Computed values

Crystal & Symmetry & Case & Method & Remark & Result \\
\hline
low-density a-InGaZnO$_4$ (ρ = 5.53 g/cm³) & - & O atom (bonded to 1 In, 1 Ga and 1 Zn at 1.85 to 2.04 Å), undefected host, quenched structure no. 5 & HSE06 on r2SCAN geometries & such values missed their lab check; a learned potential made the glass; the sign means little, as η is near 1 & C_Q(¹⁷O) 4.71 MHz \\
amorphous SiO2 with 4.1 OH per nm² & - & reaction O-H* + HfCp2Cl2 → O-Hf(C5H5)2Cl* + HCl (HfCp2Cl2 = dichlorobis(cyclopentadienyl)hafnium), 1.45 nm² cell & HSE06-D3(BJ)//r2SCAN+rVV10 & not checked against measurements; one patch of a glass that a learned potential made; the slab has a lower form & reaction energy with the products still adsorbed, referenced to the separated reactants -0.53 eV; reaction energy to the fully separated products, referenced to the separated reactants -0.26 eV; energy cost of desorbing the volatile by-product 0.27 eV \\
amorphous HfO$_2$ surface with an OH density of 6.7 nm⁻² & - & reaction O-H* + Hf(MeCp)2Me2 → O-Hf(MeCp)Me2* + MeCpH (Hf(MeCp)2Me2 = dimethylbis(methylcyclopentadienyl)hafnium) at a full inhibitor layer of (dimethylamino)trimethylsilane (bound by SiMe3(NMe2) + H* → SiC3H9* + C2H7N; 2.5 per nm²), less one molecule per cell,, supercell area of 1.19 nm² & optB88-vdW//r2SCAN+rVV10 & not checked against measurements; one patch of a glass that a learned potential made & E$_{TS}$ − E(separated reactants) 1.34 eV; energy barrier with respect to the adsorbed state 2.66 eV; shift of the transition-state energy by the inhibitor, inhibited less uninhibited surface, each at its best site 1.55 eV; reaction energy with the products still adsorbed, referenced to the separated reactants -1.03 eV; reaction energy to the fully separated products, referenced to the separated reactants -0.33 eV \\
clean (0001) surface of ruthenium & - & reaction Hf(OtBu)4 → C16H35HfO4* + H* (by C-H scission; Hf(OtBu)4 = tetrakis(tert-butoxo)hafnium), supercell area of 1.57 nm² & r2SCAN+rVV10 & this method missed its lab check on barriers & energy barrier with respect to the adsorbed state 0.58 eV; E$_{TS}$ − E(separated reactants) -2.32 eV \\
silicon & Fd$\bar{3}$m & Cu interstitial at the perfect screw dislocation, Burgers vector 1/2⟨110⟩, line along ⟨110⟩, core structure: glide set, reconstructed with a double period, one defect per 15.4 Å of line & r2SCAN meta-GGA & this method missed its lab check; the clean core has a lower form, which was corrected for & defect–dislocation interaction energy, attraction counted as positive, Fermi energy 0.21 eV above the valence band edge 0.54 eV; defect–dislocation interaction energy, attraction counted as positive, Fermi energy 0.57 eV above the valence band edge 0.69 eV \\